Simulation summary

formula; space group; case; theory; remark; ΔE_sub [eV]
ordered AlSe₀.₈₇₅S₀.₁₂₅; P3m1, #156; Te_{Se} (site 4 of 7), 1 in every 28 substituted; PBE+D3; doubtful: it includes the strain energy of another functional's geometry; 0.97
ordered AlP₀.₇₅Sb₀.₂₅; P1, #1; Si_{P} (site 2 of 3), 1 in every 12 substituted; r2SCAN+D3(BJ); doubtful: it includes the strain energy of another functional's geometry; 2.44